DFT results

[r2SCAN+U] BaLaMnF7 in Pna21: calculated least direct gap = 4.76 eV
[r2SCAN] Mo3Cr in Pm-3n: net magnetic moment = 0.00 μB per atom
[r2SCAN] Lu4FeCo3C4 in P42/mmc: volume = 14.4 Å³ per atom
[r2SCAN+rVV10] Ag2TaXeF11 in Cm: formation energy = -2.04 eV per atom
[r2SCAN+U] NiSiBO4 in I-4: bulk modulus = 136 GPa
[r2SCAN] C15 LaNi2, (100) surface, spin-restricted: surface energy = 1.07 J/m²
[r2SCAN+DMFT at 600 K with a fixed double counting] FePd6Au in P4/mmm, double counting: fixed, bands: r2scan, kelvin: 600: magnetic ions' share of the states at the poorer edge of the gap by DMFT, taken as 0 if there is no gap or a wide band sets it = 0.00 %, mean lasting moment of the Fe atoms by DMFT = 3.12 μB
[r2SCAN] Y3Rh2Sb3 in R-3m: calculated band gap = 0.00 eV
[r2SCAN+U] MgVSiO4 in Imma: shear modulus = 117 GPa, Young's modulus = 294 GPa
[r2SCAN] CaSiO3 in R-3, (10-10) surface: ionization potential = 5.77 eV
[PBEsol] spinel LiV2O4: density = 4.27 g/cm³, energy above competing phases = 8 meV/atom, states at Fermi level = 0.16 per eV per atom
[r2SCAN+rVV10] Sr2MgP2 in Cmc21, (001) surface (remark: may be polar): surface energy = 0.96 J/m²
[r2SCAN] La4NiTi2N7 in Immm (remark: the magnetic order is undecided): net magnetic moment = 0.00 μB per atom
[r2SCAN+U+rVV10] Ni3Ti5Cl24 in C2/m: shear modulus = 9 GPa, Young's modulus = 23 GPa
[r2SCAN+rVV10] Au2SnO4 in I-4m2: density = 8.24 g/cm³, energy above competing phases = 261 meV/atom, cohesive energy = 3.87 eV/atom
[HSE06] LiNd2RuO6 in P21/c (remark: 4f levels left out): calculated band gap = 2.55 eV
[r2SCAN+rVV10] La4O5 in P-3m1: calculated band gap = 0.46 eV
[r2SCAN+U] FeO3 in I222, (110) surface: ionization potential = 7.44 eV
[r2SCAN] Ca3MoO5 in P63/mmc (remark: the magnetic order is undecided): net magnetic moment = 0.00 μB per atom
[r2SCAN] CaB2O4 in P21/c, (010) surface: surface energy = 0.96 J/m²
[r2SCAN] L21 Mn2TiAl, (210) surface: surface energy = 1.87 J/m²
[r2SCAN] CrS in P63/mmc, (112) surface: surface energy = 0.62 J/m²
[r2SCAN] NiTh4N4 in P4/nmm, (001) surface, no spin: surface energy = 1.08 J/m²
[HSE06] Ca6Pd5RhF24 in Fmmm: volume = 13.7 Å³ per atom
[r2SCAN+rVV10] CrHfO5 in Pnma: density = 4.20 g/cm³, energy above competing phases = 42 meV/atom, cohesive energy = 6.11 eV/atom
[HSE06] NiAs-type VTe in P63/mmc: calculated band gap = 1.05 eV
[r2SCAN+rVV10] LaHfSbO6 in P312: density = 6.91 g/cm³, energy above competing phases = 46 meV/atom, cohesive energy = 6.42 eV/atom
[r2SCAN+rVV10] NbPdS3 in C2/m: formation energy = -0.86 eV per atom
[r2SCAN] PtAl4Ge5 in R-3m: formation energy = -0.27 eV per atom
[r2SCAN+rVV10] alpha-GeTe in R3m, (12-32) surface: surface energy = 0.46 J/m²
[r2SCAN+rVV10] BaSr3Ag4Bi4 in C2/m, (30-1) surface: surface energy = 0.72 J/m²
[r2SCAN] Cs3Bi2Cu3S6 in C2/m: volume = 26.4 Å³ per atom